Computed values

compound & system & method & remark & initial-state chemical shift of the Zn 1s binding energy from its mean in the defect-free film [eV] & initial-state Zn 1s core-level shift (CLS) from the same atom's binding energy in the pristine structure [eV] \\
\hline
low-density amorphous InGaZnO$_{4}$ (5.53 g/cm³) & Zn atom (bonded to 4 O; 2.54 Å from the defect) at interstitial H (charge -1; as a hydroxyl; nearest metals Zn at 2.5 Å, Zn at 2.5 Å, Zn at 2.7 Å, Zn at 3.2 Å and Zn at 3.6 Å) & r2SCAN & not checked against measurements; a learned potential made the glass; it may ionize in a larger cell; metals trap two of the electrons, and in HSE06 such forms are almost never as stable as charge +1; includes a lasting rearrangement of the glass; without the cell's charged background, about 0.2 eV higher per unit of positive charge; with the core hole its sign may differ & -0.18 & -0.17 \\